First-principles data

With r²SCAN, we obtain for a complex of a Si antisite on the Hf site and the O vacancy (Si_{Hf}–V_{O}) in zircon-type HfSiO₄ (defect charge of -2) (remark: such values missed their lab check; the frozen core may make Si's shifts 10 to 20% too large) a Si 2p initial-state CLS (binding-energy scale, perfect-crystal reference) of one atom at a distance of 1.2 Å from the defect centre of -1.67 eV, a Si 2p initial-state CLS (binding-energy scale, perfect-crystal reference) of one atom at a distance of 2.5 Å from the defect centre of -1.61 eV, a Si 2p initial-state CLS (binding-energy scale, perfect-crystal reference) of one atom at a distance of 3.0 Å from the defect centre of -1.01 eV and a Si 2p initial-state CLS (binding-energy scale, perfect-crystal reference) of one atom at a distance of 3.2 Å from the defect centre of -0.65 eV.